Calculated properties

Compound  Space group  Case  Method  Remark  Result
rhombohedral MgNiScTaO6  R3  (10-10) facet, against: GaAs  HSE06, as a correction to r2SCAN+U  a learned potential puts a cut that couldn't be used 0.26 J/m² lower  HSE06 ionization potential 7.44 eV; electron affinity χ calculated with HSE06 2.21 eV
monoclinic SrHfSiO5  C2/c  (100) facet, against: GaN  HSE06, as a correction to r2SCAN  -  HSE06 ionization potential 7.39 eV; electron affinity χ calculated with HSE06 0.93 eV
monoclinic lithium permanganate (LiMnO4)  C2/m  (001) facet  HSE06, as a correction to r2SCAN+rVV10  -  HSE06 ionization potential 9.49 eV; electron affinity χ of the lowest-energy surface calculated with HSE06 6.76 eV
orthorhombic copper(II) chloride (CuCl2)  Pnnm  (110) facet  HSE06, as a correction to r2SCAN+rVV10  -  HSE06 ionization potential 8.29 eV; electron affinity χ of the lowest-energy surface calculated with HSE06 5.41 eV